Simulation summary

According to HSE06 hybrid DFT, Cs3H3S2 [C2] has a computed energy gap of 3.9 eV.